DFT results

Task: estimate the PBEsol result for a Pb dopant on a Ga site in L21 GaRu2Mn (1 in 8) (remark: not the ground state).
Answer: density of states within about 0.4 eV of the Fermi level 0.490 states/eV per atom, spin polarisation near the Fermi level 64.50 %, net spin moment of the cell 17.97 μB and largest spin moment on one atom 2.629 μB